DFT results

[r²SCAN] HgNaCsS2 (C2/m), neutral Na_i, 30-atom cell: greatest distance moved by any host atom = 0.909 Å
[r²SCAN] GeSi2 (Pmna), neutral Ge interstitial, 24-atom cell: greatest distance moved by any host atom = 1.485 Å